When a Si vacancy near the interface of SiO2 on Si0.5Ge0.5(001) strained to Si (4.9 Å into the Si0.5Ge0.5 from interface 1, at a site bonded to 2 Ge + 2 Si, Fermi level at the VBM of Si0.5Ge0.5, against Si) is calculated with HISS (remark: one site in one model; a nearby site is lower; a lower state of another sort isn't counted; a broken-symmetry spin state; not checked against measurements), the formation energy, charge state 0 is 3.79 eV. When NH2 on ruthenium(0001) with a Me-amd precoverage of 1.9 per nm² (1.59 nm² cell, Me-amd: N,N'-dimethylacetamidinate) is calculated with RPBE//rev-vdW-DF2 (remark: the same calculation in rev-vdW-DF2 missed its lab check on clean surfaces), the formation energy with NH3(g) and H2(g) as reference states is -0.06 eV. We ran HSE on interstitial H near the interface of non-crystalline SiO2 on β-Ga2O3(-201) (0.1 Å into the β-Ga2O3 from interface 2, bonded to 1 O at charge +1, bonded to 1 Ga at charge -1, Fermi level at the VBM of β-Ga2O3, against H2 molecules) (remark: one site in one model; its depth differs with its charge; not checked against measurements) and found that its formation energy, charge state -1 is 4.00 eV. We ran RPBE//rev-vdW-DF2 on SiFI adspecies on the Si termination of Mo5Si3(110) (remark: the same calculation in rev-vdW-DF2 missed its lab check) and found that its formation energy referenced to gas-phase HF, SiH4, HI and H2 is -2.21 eV.